Calculated properties

BH₂(ads) → BH(ads) + H(ads) on the Ru(0001) surface
functional: harmonic transition-state theory on rev-vdW-DF2
remark: this method missed its lab check on barriers
base-10 logarithm of the forward reaction rate constant in s⁻¹ at 200 °C: 12.2
base-10 logarithm of the forward reaction rate constant in s⁻¹ at 300 °C: 12.5
base-10 logarithm of the forward reaction rate constant in s⁻¹ at 400 °C: 12.8
log10 of the reverse rate constant in s⁻¹ at 300 °C, per site at unit coverages: 11.4